Calculated properties

| formula | symmetry | case | method | remark | result |
|---|---|---|---|---|---|
| V4AgS8 | #119 | - | MACE-MPA-0 (machine-learned potential) | without LO-TO splitting | highest optical phonon frequency at Γ 367 cm⁻¹ |
| Co2Ag3Al3 | #8 | - | GGA-PBEsol | without LO-TO splitting | highest optical phonon frequency at Γ 324 cm⁻¹ |
| NiCuAl2 | #160 | - | EAM (force field) | doubtful: it relaxed to a cell whose proportions differ from the given one's by over 8% | bulk modulus K 81 GPa |
| W5Mo7 | C2/m | (100) surface, 20.0 Å film | r2SCAN+SOC | doubtful: it includes the strain energy of another functional's geometry | surface energy γ 3.27 J/m2 |
| MgY2Ag5 | #139 | neutral point defect Ag_Mg, 32-atom cell, from the pure elements | r²SCAN | - | defect formation enthalpy ΔH_f 0.27 eV |
| VMo4Ge3 | #140 | (101) surface plane, 4.3 Å film | HSE | - | WF 4.45 eV |
| LaNi4Si2 | #140 | (101) surface plane, 10.3 Å film | GGA-PBEsol | - | computed band gap 0.00 eV |
| Sr8Ca | #139 | (001) surface plane, 11.8 Å film | r²SCAN | - | electronic DOS in a window of about ±0.2 eV centered on the Fermi energy 1.283 states/eV per atom |